Calculated properties

tin selenide [#221], on the lattice of SnTe by MS2 -> DOS near EF (about ±0.2 eV) 0.485 states/eV per atom, average Fermi velocity 5.842 10⁵ m/s
intermetallic WIrNi4 [#216], -0.5% biaxial strain in the (001) plane by OFR2 -> DOS near EF (about ±0.2 eV) 1.055 states/eV per atom
intermetallic Y2NiZn [#11], +1.6% uniaxial strain along [001] by hybrid DFT (HSE06) -> DOS near EF (about ±0.2 eV) 0.683 states/eV per atom
palladium gold phosphide (Pd5AuP) [#123] by SCAN -> DOS near EF (about ±0.2 eV) 0.460 states/eV per atom